Calculated properties

With rev-vdW-DF2, we obtain for the band of the wag of CH2 bonded to C and Zn (mixed with the rock of CH3 bonded to C; one mode per cell) at the reacting site after the step Hf-O-H* + ZnEt2 → Hf-O-ZnEt* + C2H6 (earlier: HfCl4 binds at O-H and loses Cl as HCl, then H2O replaces the grafted group's Cl with OH, releasing HCl (three times)) on α-cristobalite SiO₂(101) with a single-silanol density of 4.9 nm⁻² (lateral cell size 1.6 nm²) (remark: such values missed their lab check in r2SCAN+rVV10; the product may have lower forms) a harmonic wavenumber of 1170 cm-1.